Calculated properties

Compound, Space group, Case, Theory, Remark, Result
Pb3Sn2S4Se, Imm2, "neutral missing Sn atom (site 2 of 2), 30-atom supercell, elemental reference states", HSE06, -, defect formation enthalpy ΔHf 1.0 eV
Mg2YAs2(11-20), P-3m1, 10.7 Å thick film, HSE06, doubtful: it includes the strain energy of another functional's geometry, surface energy σ 0.9 J m-2
TaAs2(110), I4/mmm, 9.6 Å thick film, HSE06, -, calculated energy band gap 0.0 eV
zinc-blende HgSe, F-43m, "B incorporated on the Hg sublattice, 6.25% B doping", HSE06, -, calculated HOMO-LUMO energy gap ΔEHL 0.000 eV